MgFe$_{5}$O$_{9}$ (space group #2) by hybrid DFT (HSE06) -> net magnetization 0.00 Bohr magnetons per atom
La$_{15}$Pt$_{44}$B$_{16}$ (space group #123) by DFT (r2SCAN) -> volume 16.8 Å³ per atom
CaYCo$_{2}$Al$_{4}$ (space group #11) by DFT (r2SCAN) -> volume 18.0 Å³ per atom
AlZr$_{3}$Si$_{2}$Se$_{3}$ (space group #11) by DFT (r2SCAN) -> formation energy per atom -1.14 eV per atom
KZr2O2N (space group P63/mmc), (0001) surface by DFT (r2SCAN) -> surface energy per unit area 0.33 J m⁻²
NaDyO2 (space group I41/amd) by r²SCAN+rVV10 (remark: 4f moments left out) -> net magnetization 0.00 Bohr magnetons per atom
famatinite (Cu$_{3}$SbS$_{4}$), (102) surface plane by r²SCAN+rVV10 -> surface energy per unit area 0.48 J m⁻²
Hf$_{8}$Si$_{8}$PS$_{7}$ (space group #99) by DFT (r2SCAN) -> net magnetization 0.00 Bohr magnetons per atom
Ni2In-type Zr$_{2}$Al(21$\bar{3}$0) by DFT (r2SCAN) -> work function φ 3.84 eV
SnTi₃KSb₂ (space group No. 164) by r²SCAN+rVV10 -> formation energy per atom -0.45 eV per atom
Ga(NH2)F2 (space group Pnma) by vdW-DF3-opt2 -> formation energy per atom -1.50 eV per atom
(114) Bi₂SnMg surface (space group No. 122) by r²SCAN+rVV10 -> surface energy per unit area 0.54 J m⁻²